Compound & Symmetry & Case & Functional & Remark & Result \\
\hline
Mn3Pt & Pm-3m & (311) face, 6.5 Å thick & GGA-PBEsol & doubtful & work function 4.32 eV \\
RuAgO4 & I41/a & - & GGA-PBEsol & - & volume 12.5 Å³ per atom \\
SbAsSe4 & Cm & - & r2SCAN+D3(BJ) & - & density 5.406 g/cm³; mean distance to the nearest neighbour 2.451 Å; lattice constant a 15.96 Å; lattice constant b 3.953 Å; lattice constant c 12.05 Å; β of the conventional cell 124.1 ° \\
BaNCOI & Pnma & As substituting for C, 1 in 8 & HSE & - & calculated widest gap near the Fermi level 1.705 eV; calculated gap between filled and empty levels 1.507 eV; net spin moment of the cell 1 μB; largest spin moment on one atom 0.382 μB \\
Ta2WMn & Pmma & (100) face, 8.9 Å thick & LDA & - & work function 4.89 eV \\
Hf5TiC3N3 & P3m1 & B substitutional on C (B_{C}) (site 1 of 3), 1 in every 9 substituted & HSE & - & substitution energy 0.82 eV \\
ordered In0.75Al0.25As & I-42m & S substitutional on As (S_{As}), 1 in every 16 substituted & r²SCAN & - & lattice constant a 6.016 Å; lattice constant c 11.95 Å; mean distance from the doped site to its 4 nearest neighbours 2.613 Å; change in volume per atom 0.438 % \\
Rb2Sb2Al2O7 & P-3m1 & Cl substituting for O (5-fold site), 1 in 14 & optB86b-vdW & doubtful: it includes the strain energy of another functional's geometry & substitution energy 2.75 eV \\